Calculated properties

Compound & Symmetry & System & Theory & Result \\
\hline
monoclinic ZrMoSn$_2$S$_8$ & C2/m & - & r²SCAN & electronic DOS in a window of about ±0.4 eV centered on the Fermi energy 0.431 states/eV per atom \\
orthorhombic HfRhPb & Pnma & - & GGA-PBEsol & electronic DOS in a window of about ±0.4 eV centered on the Fermi energy 0.554 states/eV per atom; G$_{VRH}$ 40.18 GPa; modulus of elasticity (Hill average) 107.9 GPa; Poisson's ratio (Voigt–Reuss–Hill average) 0.343; longitudinal sound velocity v$_l$ (polycrystalline) 3.497 km/s; v$_t$ (polycrystal) 1.710 km/s \\
tetragonal WCo$_2$Cu & I4/mmm & at 5 GPa & vdW-DF2 & electronic DOS in a window of about ±0.4 eV centered on the Fermi energy 0.621 states/eV per atom \\
orthorhombic Hf$_2$Zr$_2$CrN$_5$ & Immm & spins ferromagnetic & LDA & electronic DOS in a window of about ±0.4 eV centered on the Fermi energy 0.358 states/eV per atom; spin polarization near E$_F$ 1.75 %; maximum spin magnetic moment on a single atom 2.175 μB \\
Hf3Zr2MnGaSb2 & Amm2 & spins ferromagnetic & TPSS & electronic DOS in a window of about ±0.4 eV centered on the Fermi energy 0.595 states/eV per atom; spin polarization near E$_F$ 9.30 %; maximum spin magnetic moment on a single atom 3.774 μB \\
Ru4NiCu3Al8 & Amm2 & -0.5% biaxial strain in the (010) plane & GGA-PBEsol & electronic DOS in a window of about ±0.4 eV centered on the Fermi energy 0.356 states/eV per atom; energy difference ΔE with respect to the unstrained lattice 0.632 meV atom⁻¹; mean biaxial stress (tension positive) -1.456 GPa \\
Co3Al2Si & P4/mmm & spins ferromagnetic & r²SCAN & electronic DOS in a window of about ±0.4 eV centered on the Fermi energy 0.314 states/eV per atom; spin polarization near E$_F$ 53.01 %; maximum spin magnetic moment on a single atom 0.702 μB \\
zeta-Fe2N-type CV$_2$ & - & at 10 GPa & r²SCAN+rVV10 & electronic DOS in a window of about ±0.4 eV centered on the Fermi energy 0.554 states/eV per atom \\